Computed values

compound & space group & case & method & remark & result \\
\hline
isolated system of one neutral carbon atom and one neutral scandium atom & - & lowest electronic state found, spin-unrestricted & scalar-relativistic MP2 & unlike r2SCAN's & net number of unpaired spins (0.15 Å apart) 3; net number of unpaired spins (0.2 Å apart) 1 \\
orthorhombic RuSc$_3$C$_4$ & Immm & r2SCAN structure, axes a < b < c & r²SCAN + spin-orbit coupling & the lattice has imaginary phonons at 295 K in one or more functionals & mean Fermi velocity 3.96 ×10⁵ m/s \\
wurtzite Al0.75Sc0.25N with Ge on 12.5% of the cation sites and compensating vacancies on 4.17% of the cation sites & - & stress-free, one quasi-random Al28Sc12Ge6N48 cell & r²SCAN+rVV10 & - & mean Bader charge of Al 2.50 e; mean Bader charge of Ge 2.06 e; mean Bader charge of Sc 1.90 e; mean Bader charge of N -2.19 e \\
In-Ga-Zn oxide (amorphous, 2:2:1 metal atomic ratio) & - & O atom (bonded to 3 In; 3.93 Å from the defect) at interstitial H (charge -1; as H on metal; nearest metals Ga at 1.8 Å, In at 1.9 Å, Ga at 2.8 Å, In at 3.1 Å and In at 3.3 Å) & LAK on r²SCAN geometries & such values missed their lab check; a learned potential made the glass; usually not the lowest form at this charge & quadrupole coupling C_Q of ¹⁷O 4.77 MHz \\
the gas-phase reaction SiMe3(NMe2) → SiMe2(NMe2) + Me & - & - & ωB97M-V//PBE0-D3(BJ) & - & bond dissociation enthalpy at 298 K 386.5 kJ/mol; Gibbs energy of reaction at 298 K and 1 bar 338 kJ/mol; Gibbs energy of reaction at 500 K and 1 bar 305 kJ/mol; Gibbs energy of reaction at 700 K and 1 bar 272 kJ/mol \\
BuPO3H2 adsorbed on 4H-SiC(0001), with one OH on each top Si atom & - & coverage 0.56 per nm², intact & r²SCAN+rVV10 & an idealized termination & deformation energy of the surface 0.54 eV; deformation energy of the adsorbate 0.16 eV; interaction energy of the deformed adsorbate and surface -1.78 eV; nonlocal dispersion term of the adsorption energy -0.44 eV \\
gaseous ZrCl(OH)3⁺ & - & doublet, cation of: chlorotrihydroxozirconium & ωB97X-D3(BJ) & a structure keeps a stray imaginary mode & Zr-Cl distance 2.461 Å; shortest Zr-O distance (center to ligand) 1.872 Å; longest Zr-O distance (center to ligand) 1.990 Å; smallest Cl-Zr-O angle 66 degrees; largest Cl-Zr-O angle 116 degrees; smallest O-Zr-O angle 116 degrees \\
reaction SiCl* → Cl* + Si* on Si-terminated C49-TiSi2(021) (axes a < c < b) & - & - & optB88-vdW//rev-vdW-DF2 & the same calculation in rev-vdW-DF2 missed its lab check & activation barrier from the adsorbed reactant 0.74 eV \\
AuAl & P21/m & averaged over orientations, single crystal with fully diffuse surfaces & RPBE + a Boltzmann size-effect model & not checked against measurements; its bulk resistivity comes from a calculation that missed its lab check & thin-film resistivity at 295 K (5 nm thick) 29.0 μΩ cm; thin-film resistivity at 295 K (10 nm thick) 21.5 μΩ cm; thin-film resistivity at 295 K (20 nm thick) 17.6 μΩ cm; thin-film resistivity at 295 K (50 nm thick) 15.2 μΩ cm \\
wet-etch step in which aqueous H$_2$PO$_4$⁻ breaks the Ga-N bond of the GaN cluster model Ga(OH)$_2$(H$_2$O)-NHGa(OH)$_2$(H$_2$O) & - & 3 further explicit waters, etchant at 1 mol/L, a path on which the metal first binds the new group & ωB97M-V/C-PCM//B3LYP-D4 & this method missed its lab check; the metal has fewer neighbors than in many solids, so may react far more easily than its film; the metal may hold too few waters; ωB97M-V's barriers on metals are below measured ones; forms with a further bridge, which can be much lower, were left out & Gibbs energy barrier at 25 °C (largest rise from the reactants or any minimum reached first) 42.5 kJ/mol; log10 of the Eyring rate per bond in s⁻¹ (25 °C, 1 mol/L of etchant) 5.4 \\
gaseous Ru(dmbd) & - & name: (2,3-dimethylbutadiene)ruthenium & ωB97M-V without VV10//ωB97X-D3(BJ) & not checked against measurements & mean static electronic polarizability 15.8 Å³ \\
isolated system of one neutral nickel atom and one neutral krypton atom & - & lowest electronic state found, spin-unrestricted & scalar-relativistic r²SCAN & - & net number of unpaired spins (1.2 Å apart) 0.00; net number of unpaired spins (1.3 Å apart) 0.00; net number of unpaired spins (1.4 Å apart) 0.00; net number of unpaired spins (1.5 Å apart) 0.00; net number of unpaired spins (1.6 Å apart) 0.00; net number of unpaired spins (1.8 Å apart) 0.00 \\
Ta vacancy in a stack of amorphous HfO2 between TaN(001) electrodes & - & in the electrode's outer plane at interface 1, at a site bonded to 5 N + 1 O, 8.0×10¹³ per cm² & LAK & one site in one model; not checked against measurements & formation energy at the electrode's Fermi level (against bcc Ta) -0.29 eV \\
ionization equilibrium C$_4$H$_4$O$_4$ ⇌ H⁺ + C$_4$H$_3$O$_4$⁻ (aqueous) & - & ligand, in any protonation state: maleate & DLPNO-CCSD(T)/CBS//B3LYP-D4 plus ωB97M-V/SMD solvation with no outer waters and a literature proton hydration energy & the same calculation in ωB97M-V/SMD missed its lab check; the method's mean absolute error on like measurements is 3.2 log units & pKa at 25 °C 5.2 \\
α-cristobalite SiO$_2$(101) with 4.9 Q3 silanols (single Si-OH) per nm² & - & reaction O-Hf(NEtMe)3* → O-HfH(NEtMe)2* + MeN=CHMe (β-hydride elimination; following O-H* + Hf(NEtMe)4 → O-Hf(NEtMe)3* + HNEtMe; the grafted Hf is bonded to one O and one OH of the surface), 1.63 nm² cell & r²SCAN+rVV10 & - & zero-point correction to the reaction energy (to the separated products) -0.20 eV \\
In-Ga-Zn oxide (amorphous, 3:1:1 metal atomic ratio) & - & Zn atom (bonded to 5 O; 3.86 Å from the defect) at an O vacancy (charge 0; the missing O was bonded to 3 In and 1 Ga; nearest metals In at 1.7 Å, Ga at 1.7 Å, In at 2.6 Å, In at 2.8 Å and In at 3.5 Å) & DFT-r2SCAN & not checked against measurements; a learned potential made the glass; with the core hole its sign may differ & initial-state Zn 1s binding-energy shift (relative to its element's mean in the defect-free film) 0.08 eV; initial-state Zn 1s binding-energy shift (relative to the same atom without the defect) -0.06 eV \\
gallium zinc oxide (amorphous, 1 Ga per 5 Zn) & - & Zn atom (bonded to 4 O; 3.97 Å from the defect) at an O vacancy holding one H (charge +1; as H on metal; the missing O was bonded to 4 Zn; nearest metals Zn at 1.7 Å, Zn at 2.1 Å, Zn at 2.7 Å, Zn at 2.7 Å and Ga at 3.2 Å) & LAK on r²SCAN geometries & such values missed their lab check; a learned potential made the glass & quadrupole coupling C_Q of ⁶⁷Zn -28.2 MHz \\
single platinum atom on free-standing graphene with a divacancy whose 4 rim carbons each carry one H & - & - & rev-vdW-DF2 on r²SCAN+rVV10 geometries & not checked against measurements; the highest hop lies on one face, not in the crossing; a lower state that displaces an atom of the sheet isn't counted & barrier to pass through the sheet from its deepest site 1.24 eV \\
gas-phase reaction Si(CH3)3(NHSi(CH3)3) + Si(O)(OSiH3)2 → Si(CH3)3(NHSi(OSiH3)2(OSi(CH3)3)) & - & second reactant: a molecular model of a silanone, which is an Si=O; surface modeled: silica & r²SCAN-D4//ωB97X-D3(BJ) & not checked against measurements & reaction enthalpy at 298 K -336.4 kJ/mol \\
dissociative ionization of gas-phase PF$_4$ by electron impact to give PF$_3$⁺ + F + 2e⁻ & - & - & ωB97M-V//ωB97X-D3(BJ) & not checked against measurements & thermochemical threshold energy at 0 K 13.70 eV \\
amorphous In-Ga-Zn oxide (In:Ga:Zn = 3:1:2) & - & O atom (bonded to 3 In; 3.93 Å from the defect) at an O vacancy holding one H (charge -1; as H on metal; the missing O was bonded to 4 In; nearest metals In at 1.9 Å, In at 2.0 Å, In at 2.3 Å, In at 2.3 Å and Ga at 3.5 Å) & LAK on r²SCAN geometries & such values missed their lab check; a learned potential made the glass; metals trap two of the electrons, and in HSE06 such forms are almost never as stable as charge +1 & quadrupole coupling C_Q of ¹⁷O 4.83 MHz \\
bare Mo(110) & - & NH3 adsorbed, 1.12 nm² cell, gas at 10 Pa & transition-state theory on r²SCAN+rVV10 & - & log10 of the equilibrium fractional coverage by the intact molecule, ignoring reactions (250 °C) -0.3 \\
2×2 Al adatom structure of clean AlN(0001) & - & reaction C3H8(g) → CH(CH3)2* + H* (dissociative adsorption; CH(CH3)2 goes to the Al rest atom and H to the Al adatom) at an adatom and the nearest rest atom (bare Al and bare Al), 1.00 nm² cell & rev-vdW-DF2//r²SCAN+rVV10 & not checked against measurements & adsorption energy before reaction (negative if bound) -0.25 eV; reaction energy (from the separated reactants to the product) -0.49 eV; reaction energy (from the separated reactants to the product, at the best site found) -0.75 eV \\
the gas-phase ligand exchange MoO2Br2 + Al(CH3)2Cl → MoO2BrCl + Al(CH3)2Br & - & - & collision-limit rate theory on r²SCAN-D4//ωB97X-D3(BJ) & not checked against measurements; no saddle was found, and the real rate may be far lower & log10 of an upper bound on the rate constant in cm³ molecule⁻¹ s⁻¹ (100 °C, high-pressure limit) -10.2; log10 of an upper bound on the rate constant in cm³ molecule⁻¹ s⁻¹ (200 °C, high-pressure limit) -10.0; log10 of an upper bound on the rate constant in cm³ molecule⁻¹ s⁻¹ (300 °C, high-pressure limit) -9.9; log10 of an upper bound on the rate constant in cm³ molecule⁻¹ s⁻¹ (400 °C, high-pressure limit) -9.8 \\